Computed values

orthorhombic Ga2 O5 Zn2 (space group Imm2), (0 1 0) surface plane
functional: r2SCAN meta-GGA
specific surface energy: 0.88 J/m^2